V_O–N complex near the a-Al2O3/bixbyite In2O3(001) interface, at a depth of 7.3 Å from interface 1 in bixbyite In2O3 by HSE06 (remark: one site in one model; a metastable level; this method missed its lab check) → +2/+1 transition level above the VBM of bixbyite In2O3 1.72 eV, +1/0 transition level above the VBM of bixbyite In2O3 1.45 eV